defect chalcopyrite mercury selenogallate, (103) face by r²SCAN+rVV10 → surface energy per unit area 0.6 J/m²
Cs₂OTe₂ in Cc, no. 9, (130) face by r²SCAN+rVV10 → surface energy per unit area 0.2 J/m²
manganese(IV) oxide (MnO₂) in Pbcn, no. 60, (111) face by r²SCAN → surface energy per unit area 1.4 J/m²
ordered W₀.₅Mo₀.₅OS in Pmc2₁, no. 26, (012) face by r²SCAN+rVV10 (remark: may be polar) → surface energy per unit area 1.3 J/m²
Be₉O₆N₂ in P6₃/mmc, no. 194, (10-10) face by r²SCAN → surface energy per unit area 1.6 J/m²
CaFeCoB6 in Imm2, (112) surface by r²SCAN → surface energy per unit area 2.1 J/m²
Y3CNS in P3m1, (01-11) surface by r²SCAN → surface energy per unit area 1.4 J/m²
LiRu7N in Imm2, (010) surface by r²SCAN → surface energy per unit area 1.2 J/m²
Rb₆ZnTl₆Sn₆ in R-3, no. 148, (01-12) face by r²SCAN (remark: perhaps lowered by a distortion) → surface energy per unit area 0.2 J/m²
Li₂PdSn in F-43m, no. 216, (210) face by r²SCAN → surface energy per unit area 1.0 J/m²
YAl₃Ge₃ in R-3, no. 148, (11-23) face by r²SCAN → surface energy per unit area 0.7 J/m²
LuAu₂ScSe₂S₂ in Pmc2₁, no. 26, (111) face by r²SCAN → surface energy per unit area 0.6 J/m²
C40 titanium disilicide, (10-10) face by r²SCAN → surface energy per unit area 1.9 J/m²
NaAlSbAs₃ in Pnma, no. 62, (102) face by r²SCAN+rVV10 (remark: may be polar) → surface energy per unit area 0.8 J/m²
WMoO₃ in R3c, no. 161, (11-20) face by r²SCAN+U → surface energy per unit area 1.8 J/m²
Ta9VO25 in I-4, (211) surface by r²SCAN (remark: may be polar) → surface energy per unit area 1.4 J/m²
LiLa₂Mg₁₆ in R3m, no. 160, (01-11) face by r²SCAN → surface energy per unit area 0.8 J/m²
Ta6O in C2/m, (001) surface by r²SCAN → surface energy per unit area 2.4 J/m²
Hf₈O₁₅ in P1, no. 1, (100) face by r²SCAN (remark: may be polar) → surface energy per unit area 1.2 J/m²
Li2Ta2TeO9 in R3c, (01-18) surface by r²SCAN → surface energy per unit area 1.3 J/m²
lead niobate (PbNb₂O₆) in P-3, no. 147, (01-11) face by r²SCAN → surface energy per unit area 0.6 J/m²
OsIr3Al4 in Im-3m, (100) surface by r²SCAN → surface energy per unit area 3.1 J/m²
Cu₇S₃Cl₄ in Cm, no. 8, (100) face by r²SCAN → surface energy per unit area 0.1 J/m²
Hf₂Al₃ in Fdd2, no. 43, (131) face by r²SCAN → surface energy per unit area 2.0 J/m²